Calculated properties

r2SCAN+rVV10 gives Sr7SnP6 (strontium tin phosphide) (#72) a volume per atom of 31.3 Å³ per atom.
DFT-r2SCAN gives tetragonal Nb5Ge3 a volume per atom of 16.8 Å³ per atom.
DFT-r2SCAN predicts that La3Mg3Ni2 intermetallic (#12) has a volume per atom of 25.2 Å³ per atom.
DFT-r2SCAN predicts that Ag2AuZnGa (P21/m) has a volume per atom of 16.4 Å³ per atom.
r2SCAN+rVV10 predicts that RbNaHfBr6 (rubidium sodium hafnium bromide) (#163) has a volume per atom of 35.7 Å³ per atom.
DFT-r2SCAN gives Cu4Au3Al intermetallic (#71) a volume per atom of 14.1 Å³ per atom.
DFT-r2SCAN predicts that V2FeSi (vanadium iron silicide) (#40) has a volume per atom of 12.1 Å³ per atom.
r2SCAN+rVV10 gives NaLiScCl5 (C2/c) a volume per atom of 23.8 Å³ per atom.
DFT-r2SCAN gives Pd6CuSb2 (palladium copper antimonide) (#12) a volume per atom of 15.9 Å³ per atom.
DFT-r2SCAN gives NaCa3(CO3)4 (#155) a volume per atom of 12.9 Å³ per atom.
r2SCAN+rVV10 gives NdBi3O4Br4 (Amm2) a volume per atom of 20.9 Å³ per atom.
DFT-r2SCAN predicts that SrNiZr2N4 (strontium nickel zirconium nitride) (#63) has a volume per atom of 13.0 Å³ per atom.